Computed values

Task: estimate the r²SCAN result for Sc4Au2In5 (P2/m, No. 10).
Answer: Sc 3d PDOS at EF (states/eV/Sc atom) 0.72, Au 5d PDOS at EF (states/eV/Au atom) 0.062, In 5s PDOS at EF (states/eV/In atom) 0.035 and In 5p PDOS at EF (states/eV/In atom) 0.27